Rb2AcNpO6 in Fm-3m by r2SCAN -> mean atomic volume 18.1 Å3/atom
KTi2SbO6 in C2/c by r2SCAN -> dNN(Ti–O) 1.76 Å, dNN(Sb–O) 1.98 Å, dNN(K–O) 2.63 Å